Computed values

SiSn [F-43m], at 2 GPa | r2SCAN | ΔH relative to I-4m2: -251.4 meV/atom